Calculated properties

* MgS (space group #186): PBE0@PBE calculated smallest direct gap 5.220 eV
* HfO4Ti (010) surface (space group #18), t_film = 7.6 Å: MACE-MPA-0 (machine-learned potential) surface energy 1.11 J/m²
* GaInSe2 (space group #187), point defect V(Se)⁰ (next to 3 In), 32-atom supercell: PBE+D3(BJ) mean outward shift of the defect site's first shell of neighbours -0.278 Å, largest shift of a host atom 0.284 Å
* S2Si, 2D slab: PBE electron affinity 3.17 eV